{"compound": "BiIn2GaS6", "space_group": "#11", "system": "F(S) center, site 2e at 0.46 0.25 0.73", "method": "r2SCAN+rVV10 with HSE06 band edges", "remark": "further charges may be stable", "charge-state transition level (1+/1-) referenced to the VBM [eV]": 2.45, "charge-state transition level (1+/1-) under the CBM [eV]": 0.27}